[Boltzmann equation in PET-OMat, on a structure that the potential relaxed and DFT didn't] NaGd2Te3 (C2/m), temperature: 300: mean width of the phonons, as a share of their frequency, at 300 K by the Boltzmann equation in a learned potential = 2.50 %, share of the heat-carrying phonons' scattering that is by four-phonon collisions at 300 K by the Boltzmann equation in a learned potential = 10.2 %, free path beyond which half of the heat is carried at 300 K by the Boltzmann equation in a learned potential = 61.7 nm
[Boltzmann equation in PET-MAD, on a structure that the potential relaxed and DFT didn't] Ba3O12Ta4 (Im-3m), temperature: 300: mean width of the phonons, as a share of their frequency, at 300 K by the Boltzmann equation in a learned potential = 1.07 %, share of the lattice thermal conductivity that is tunnelling between modes at 300 K by the Boltzmann equation in a learned potential = 6.21 %, share of the heat-carrying phonons' scattering that is by four-phonon collisions at 300 K by the Boltzmann equation in a learned potential = 6.0 %, free path beyond which half of the heat is carried at 300 K by the Boltzmann equation in a learned potential = 36.8 nm
[Boltzmann equation in PET-OMat, on a structure that the potential relaxed and DFT didn't] CaCuO6Se2 (C2/c), temperature: 300: mean width of the phonons, as a share of their frequency, at 300 K by the Boltzmann equation in a learned potential = 3.53 %, share of the lattice thermal conductivity that is tunnelling between modes at 300 K by the Boltzmann equation in a learned potential = 16.94 %, share of the heat-carrying phonons' scattering that is by four-phonon collisions at 300 K by the Boltzmann equation in a learned potential = 9.0 %, free path beyond which half of the heat is carried at 300 K by the Boltzmann equation in a learned potential = 8.7 nm
[Boltzmann equation in PET-OMat, on a structure that the potential relaxed and DFT didn't] BeFe2O4 (Pnma), temperature: 300: mean width of the phonons, as a share of their frequency, at 300 K by the Boltzmann equation in a learned potential = 1.50 %, share of the lattice thermal conductivity that is tunnelling between modes at 300 K by the Boltzmann equation in a learned potential = 4.00 %, share of the heat-carrying phonons' scattering that is by four-phonon collisions at 300 K by the Boltzmann equation in a learned potential = 3.0 %, free path beyond which half of the heat is carried at 300 K by the Boltzmann equation in a learned potential = 46.3 nm
[Boltzmann equation in PET-MAD, on a structure that the potential relaxed and DFT didn't] HgS (P6_3mc), temperature: 300: mean width of the phonons, as a share of their frequency, at 300 K by the Boltzmann equation in a learned potential = 11.32 %
[Boltzmann equation in PET-OMAD, on a structure that the potential relaxed and DFT didn't] Sn5Te6 (R-3m), temperature: 300: mean width of the phonons, as a share of their frequency, at 300 K by the Boltzmann equation in a learned potential = 2.56 %, share of the lattice thermal conductivity that is tunnelling between modes at 300 K by the Boltzmann equation in a learned potential = 14.81 %, share of the heat-carrying phonons' scattering that is by four-phonon collisions at 300 K by the Boltzmann equation in a learned potential = 13.9 %, free path beyond which half of the heat is carried at 300 K by the Boltzmann equation in a learned potential = 13.2 nm
[Boltzmann equation in PET-OMat, on a structure that the potential relaxed and DFT didn't] SrNi4O8 (R-3m), temperature: 300: mean width of the phonons, as a share of their frequency, at 300 K by the Boltzmann equation in a learned potential = 1.70 %, share of the lattice thermal conductivity that is tunnelling between modes at 300 K by the Boltzmann equation in a learned potential = 8.00 %, share of the heat-carrying phonons' scattering that is by four-phonon collisions at 300 K by the Boltzmann equation in a learned potential = 2.0 %, free path beyond which half of the heat is carried at 300 K by the Boltzmann equation in a learned potential = 12.1 nm